heavily Mn-doped Si3Ge (P-4m2) with 6.25% substitution on the Ge sublattice (7.5×10²⁰ cm⁻³) (ordered alloy supercell, periodic charge-neutral doping, pristine r2SCAN lattice constants, SOC not included) was studied in LAK on r2SCAN geometries (remark: not checked against measurements), where its v_doped/v_undoped (conduction band velocity, supercell folding corrected, at the filling level for one electron per dopant) equals 0.91, its spectral weight retained by the unfolded CB at the energy that one electron per dopant would fill it to equals 81 %, its manganese admixture in the conduction band at the level reached if each dopant gave one electron equals 19 % and its projected weight of the undoped conduction band on the atom to be replaced, at the level one electron per dopant would reach equals 1.6 %. Within r2SCAN on HSE06 geometries, the Bi_{Zn} defect in ZnO (zinc monoxide) (charge +2, spin 1/2, about C3v symmetry, nucleus: O with 3 Zn at 2.05 to 2.08 Å and 1 Bi at 2.10 Å, with the most spin, mean of 3 alike) is found to have a quadrupolar coupling constant χ of oxygen-17 of -4.05 MHz and a net spin within the atom's Voronoi cell of 0.175 electrons. A loss peak (mostly the N-C stretch of CH2 bonded to C and N) in the infrared difference spectrum (after less before, reacting groups only, field normal to the surface, 20 cm-1 line width) of the step O-Hf(NEtMe)(OH)2* + H2O → O-Hf(OH)3* + HNEtMe (earlier: Hf(NEtMe)4 binds at O-H and loses NEtMe as HNEtMe, then H2O replaces the grafted group's NEtMe with OH, releasing HNEtMe (twice)) on α-cristobalite SiO2(101) with 4.9 single silanols per nm² (1.6 nm² cell) was studied in r2SCAN+rVV10 (remark: such values missed their lab check in r2SCAN+rVV10; the product may have lower forms), where its vibrational frequency in the harmonic approximation equals 1168 cm^-1. An In atom (bonded to 6 O at 2.08 to 2.37 Å) in amorphous In-Zn oxide (In:Zn = 2:1) (defect-free, quenched sample 7) was studied in r2SCAN with semicore states (remark: such values missed their lab check, which had only other elements; a learned potential made the glass), where its ¹¹⁵In quadrupole coupling C_Q (eQV_zz/h) equals -262 MHz. Within rev-vdW-DF2//r2SCAN+rVV10, the reaction OH* + HCOOH → O2CH* + H2O (surface group's replacement) on hydroxylated hexagonal La2O3(0001) surface with 10.0 OH/nm² (1.20 nm² surface cell) (remark: not checked against measurements) is found to have a reaction energy at the most stable site found, from separated reactants to separated products of -0.87 eV. An ordered monolayer of the phosphonic acid C11H25O4P (R-PO(OH)2 → RPO3H* + ½ H2, R = 11-hydroxyundecyl) on clean iridium (111) surface (coverage 5.24 molecules nm⁻², 1 per surface cell) was studied in BEEF-vdW on rev-vdW-DF2 geometries (remark: this kind of calculation missed its lab check; such changes were mostly too negative), where its coating-induced work function change equals -2.17 eV. Within DD-r2SCAN + one-dimensional multiphonon theory with HSE06 coupling, the (B_{Si} + V_{N}) complex in β-trisilicon tetranitride (N site with Si coordination number 3 and average bond distance 1.73 Å, supercell moment 0 μB for charge 0, 1 μB for charge -1) (remark: one charge is never the lowest (negative U); from an extrapolated curve; such values missed their lab check badly, and real capture can be far faster) is found to have a σn (direct multiphonon, 300 K, q = 0) of 4.6e-17 cm². Within DFT-HSE06, a Zn atom (bonded to 4 O at 1.83 to 2.08 Å; 4.0 Å from the defect's centre; 2.4 Å into the amorphous InGaZnO4 from the interface) at C on O's site with added H (charge +7; 4.6 Å into the amorphous InGaZnO4 from the interface) in a stack of a-Al2O3/a-InGaZnO4 stack (remark: one small model of the interface; includes a wider rearrangement of the stack; an unsure alignment; atoms move off their sites) is found to have an IAO partial charge on Zn in the ground state of 1.52 e. Within B2GP-PLYP-D3(BJ)//ωB97X-D3(BJ), gaseous Ni(C2H4)(CO) (name: carbonyl(ethylene)nickel) (remark: not checked against measurements; the double hybrid and the other functionals disagree; spin-contaminated; this method's vertical and adiabatic electronic energies are in an impossible order, so at least one is poor) is found to have an electron affinity E(optimized neutral) − E(optimized anion) of -1.23 eV. Within ωB97X-D3(BJ), the transition state of the gas-phase ligand exchange Rh(acac)(cod) + BCl3 → Rh(cod)Cl + BCl2OC(CH3)(CHC(CH3)(O)) (singlet path, step 1 of 2; acac: acetylacetonate, cod: 1,5-cyclooctadiene) is found to have a d(Rh–O) for the bond broken by the reaction of 2.08 angstrom, a Mayer bond order (MBO) of the Rh–O bond cleaved during the reaction of 0.59, a d(B–Cl) for the bond broken by the reaction of 1.76 angstrom, a Mayer bond order (MBO) of the B–Cl bond cleaved during the reaction of 1.23, a Rh-Cl bond distance (bond that forms during the reaction) of 3.18 angstrom and a Mayer bond order of the Rh–Cl bond formed in the reaction of 0.08. Within optB88-vdW//rev-vdW-DF2, the reaction RhH(PF3)4* → Rh(PF3)4* + H* on Rh(111) precovered with 7.6 O per nm² (1.57 nm² cell) (remark: the same calculation in rev-vdW-DF2 missed its lab check on clean surfaces' barriers; the layer has a lower arrangement that the search missed; the search may have missed a lower arrangement of the layer) is found to have a transition-state energy relative to the gas-phase reactant of -0.02 eV. Within optB86b-vdW on r2SCAN geometries, Al solute in NiSi2 (nickel disilicide) (Fm-3m) (chemical potentials bounded by the elemental phases or spontaneous vacancy formation, competing compounds not considered) (remark: the same calculation in r2SCAN missed its lab check; this route is in doubt) is found to have an activation energy for Si-vacancy-mediated diffusion at equilibrium under Ni-rich conditions, referenced to the most stable site of 1.36 eV and an activation energy for Si-vacancy-mediated diffusion at equilibrium under Si-rich conditions, referenced to the most stable site of 1.85 eV. An O atom (bonded to 1 Ga and 2 Zn; 1.81 Å from the defect) at interstitial H (charge +1; as a hydroxyl; nearest metals Zn at 2.4 Å, Ga at 2.5 Å, In at 2.7 Å, Zn at 2.8 Å and Zn at 2.9 Å) in amorphous In-Ga-Zn oxide (In:Ga:Zn = 1:2:1) was studied in DFT-r2SCAN (remark: not checked against measurements; a learned potential made the glass; without the cell's charged background, about 0.2 eV higher per unit of positive charge; with the core hole its sign may differ), where its O 1s BE shift (initial state only) vs. mean O BE of the defect-free film equals 0.10 eV and its initial-state O 1s core-level binding energy shift relative to the same atom in the defect-free structure equals 0.30 eV. 2H-WS2 (P63/mmc) with Mn on 4.17% of the W sites (7.7×10²⁰ cm⁻³) (bulk layered crystal, periodic array of neutral dopants, at the undoped r2SCAN+rVV10 lattice, site symmetry mm2, no spin-orbit coupling) was studied in LAK on r2SCAN+rVV10 geometries (remark: not checked against measurements; another form is close in energy, and other methods may prefer it), where its undoped-host energy of the conduction valley 0.25 of the way from K toward H, measured from the CBM equals 0.164 eV and its Δ(E_valley − E_CBM) on doping for the conduction valley at fraction 0.25 from K toward H equals -0.051 eV. An N atom (in C6H18HfN3; bonded to 2 C and Hf, and to Pt of the surface) of the adsorbed product of the step Hf(NMe2)4 → Hf(NMe2)3* + NMe2* on bare Pt(111) surface (areal coverage of 0.94 per square nanometer) was studied in RPBE ΔSCF on r2SCAN+rVV10 geometries (remark: its lab check passed, but had no case like this; the program warned about the relaxation's electronic state; the product may have lower forms), where its binding energy of the N 1s photoemission line (zero at the Fermi level, calibrated using one measured line) equals 398.36 eV. Within r2SCAN+rVV10, the band of the O-H stretch of hydrogen-bonded OH bonded to two Hf (3 modes per cell) at the reacting site before the step O-H* + MoO2Cl2 → O-MoO2Cl* + HCl on hydroxylated m-HfO2(001) surface at a bridging OH coverage of 7.6 nm⁻² (cell area 1.1 nm²) (remark: such values missed their lab check in r2SCAN+rVV10; rough for a hydrogen-bonded group) is found to have an anharmonic frequency (Morse estimate) of 3212 cm^-1. the dissociation of adsorbed Zn(C2H5)2F into adsorbed Zn(C2H5)2 and F on W(110) was studied in harmonic transition-state theory on r2SCAN+rVV10//rev-vdW-DF2 (remark: the same calculation in rev-vdW-DF2 missed its lab check on barriers; an adsorbate has partly split; further bonds break past the saddle), where its log10 of the forward rate coefficient in s⁻¹ at 200 °C equals 12.0, its log10 of the forward rate coefficient in s⁻¹ at 300 °C equals 12.2 and its log10 of the forward rate coefficient in s⁻¹ at 400 °C equals 12.3. The etch step (*Si)SiF3 + HCl(g) → *SiH + SiClF3(g) (HCl breaking the last Si-Si back bond; once the site has reacted with 2 HF) on Si(110) with a monolayer of H (one on each outermost Si atom) (1.25 nm² surface cell) was studied in r2SCAN+rVV10 (remark: its k-points omit Γ, so the gap may be too wide), where its calculated pre-reaction bandgap of the thin slab with surface states equals 2.06 eV and its calculated Eg of the thin slab at the TS, surface states included equals 1.61 eV. The (C_{O} + Ga_{Al}) complex in corundum (aluminum(III) oxide) (lowest formation energy configuration for each q) was studied in DFT-HSE06 (remark: not checked against measurements), where its minimum principal component of the elastic dipole tensor, charge state -2, Fermi level at the valence band maximum (positive for expansion) equals 11.9 eV, its middle principal elastic dipole moment at charge -2, Fermi level at VBM (sign convention: positive expands the crystal) equals 29.1 eV and its P1 in the -2 charge state for EF = Ev (elastic dipole principal values ordered P1 ≥ P2 ≥ P3, positive for dilatation of the crystal) equals 32.1 eV. Within DFT-HSE06, a Si dangling bond (backed by three O) near the interface of SiO2 on Si(001) (model 4) (3.8 Å into the amorphous SiO2 from interface 1, total charge +1, reaction: Si-H + H on an anion → bare Si + H2) (remark: one path at one site in one model; the bonds that change differ from those named; this method missed its lab check) is found to have a saddle-point energy measured from the separated neutral dangling bond, H2 in vacuum and a hole at the valence band maximum of silicon of -0.46 eV and a relative energy of the final state (zero = isolated neutral dangling bond + H2 gas + hole at EV of Si) of -1.27 eV. An ordered alloy formed by replacing 1 out of every 16 Ge atoms with Al in Ge (germanium) (Fd-3m) (Ge15Al (F-43m), uncharged cell, stretched in the [111] direction with all other strains free to relax) was studied in DFT-r2SCAN, where its dilatation at 1% applied strain in tension equals 0.5 %, its dilatation at 2.5% applied strain in tension equals 1.4 %, its dilatation at 5% applied strain in tension equals 3.1 %, its dilatation at 7.5% applied strain in tension equals 4.9 %, its dilatation at 10% applied strain in tension equals 6.9 % and its dilatation at 12.5% applied strain in tension equals 8.8 %. Within RPBE//r2SCAN+rVV10, the reaction HI(g) → I(surface) + 1/2 H2(g) on initially bare Nb(110), after adsorbing 6.5 I per nm² (0.92 nm² cell) (remark: r2SCAN+rVV10 missed its lab check) is found to have a mean ΔE_rxn from zero up to this coverage of -2.03 eV. Within DFT-r2SCAN, the (Si_{In} + V_{In}) complex in InP (indium monophosphide) (charge -1, C1 symmetry, local vibrational mode: the 5th highest of 7, mostly of atoms other than the defect's Si, in a phonon gap) (remark: its lab check passed, but had no case like this; a nearby empty level may soften the modes too much) is found to have a vibrational frequency in the harmonic approximation of 236 cm^-1 and a harmonic vibrational frequency with silicon-30 substituted for the defect's silicon-28 atom of 235 cm^-1. Within HSE06 ΔSCF, an O atom (bonded to 2 Al at 1.84 to 2.14 Å, 1 Hf at 2.22 Å and 1 Zr at 2.32 Å; 2.2 Å from the defect's centre; 0.1 Å into the amorphous Al2O3 from the interface) at an O vacancy (charge +2; at the interface) in a stack of orthorhombic Hf0.5Zr0.5O2(100) on amorphous Al2O3 (remark: atoms' shifts narrowly missed their lab check; one small model of the interface; the alloy is an ordered stand-in) is found to have a XPS binding-energy shift of O 1s from the same atom's defect-free value of 0.69 eV.